{"formula": "zirconium antimonide (Zr2Sb)", "sg": "I4/mmm", "xc": "r2SCAN+SOC", "density of electronic states g(E) within roughly 0.4 eV on either side of the Fermi level [states/eV per atom]": 0.642}
{"formula": "Al2SiSe(110) slab", "sg": "I-42d", "case": "film thickness 4.0 Å", "xc": "r2SCAN+D3(BJ)", "electron affinity [eV]": 3.81}
{"formula": "sodium calcium tin bromide (Na2CaSnBr6)", "sg": "R3", "case": "neutral H_i, calculated in a cell of 30 atoms", "xc": "hybrid DFT (HSE06)", "theoretical width of the largest electronic gap close to E_F [eV]": 2.578, "theoretical energy gap between occupied and unoccupied states [eV]": 1.379, "cell spin magnetic moment [Bohr magnetons]": 1, "maximum site-projected spin moment [Bohr magnetons]": 0.303}
{"formula": "cadmium mercury zinc sulfide (CdHg4ZnS6)", "sg": "Cm", "xc": "DFT (r2SCAN)", "heat of formation [eV per atom]": -0.45}